Q: What does r2SCAN-D4//ωB97X-D3(BJ) give for the reactant complex of the gas-phase protolysis SiCl(OH)3 + H2O → Si(OH)4 + HCl (singlet) (remark: not checked against measurements)?
A: The enthalpy at 298 K relative to the separated reactants is -30.3 kJ/mol.

Task: estimate the ωB97M-V//ωB97X-D3(BJ) result for the gas-phase Nb(CH3O)5 + AlCl3 ligand-exchange product complex before dissociation into Nb(CH3O)4Cl and Al(CH3O)Cl2 (spin multiplicity 1) (remark: not checked against measurements).
Answer: enthalpy at 298 K relative to the separated reactants -251.9 kJ/mol

Task: estimate the r2SCAN-D4//ωB97X-D3(BJ) result for the product complex of the gas-phase abstraction RuCl4 + CH3 → RuCl3 + CH3Cl (doublet) (remark: not checked against measurements; a ground state's spin is unsure).
Answer: enthalpy at 298 K relative to the separated reactants -87.9 kJ/mol

Task: estimate the PW6B95-D3(BJ)//ωB97X-D3(BJ) result for the reactant complex of the gas-phase protolysis MoOCl3 + N2H4 → MoO(NH2NH)Cl2 + HCl (doublet) (remark: not checked against measurements).
Answer: enthalpy at 298 K relative to the separated reactants -131.0 kJ/mol

Q: What does ωB97M-V//ωB97X-D3(BJ) give for the reactant complex (RC) for the ligand-exchange reaction Hf(CH3O)2(CH3)2 + Al(CH3)3 → Hf(CH3O)(CH3)3 + Al(CH3O)(CH3)2 in the gas phase (spin multiplicity 1) (remark: not checked against measurements)?
A: The enthalpy at 298 K relative to the separated reactants is -76.8 kJ/mol.

Task: estimate the r2SCAN-D4//ωB97X-D3(BJ) result for the reactant adduct in the vapor-phase protolysis step MoI4 + HCOOH → Mo(HCOO)I3 + HI (2S+1 = 3) (remark: not checked against measurements).
Answer: enthalpy at 298 K relative to the separated reactants -42.0 kJ/mol

Q: What does ωB97M-V//ωB97X-D3(BJ) give for the reactant complex of the gas-phase silylation AlF3 + Si2Cl6 → Al(SiCl3)F2 + SiCl3F (singlet) (remark: not checked against measurements)?
A: The enthalpy at 298 K relative to the separated reactants is -52.8 kJ/mol.

Q: What does PW6B95-D3(BJ)//ωB97X-D3(BJ) give for the reactant adduct in the vapor-phase protolysis step Nb(NH2)Cl4 + NH3 → Nb(NH2)2Cl3 + HCl (spin multiplicity 1) (remark: not checked against measurements)?
A: The enthalpy at 298 K relative to the separated reactants is -81.7 kJ/mol.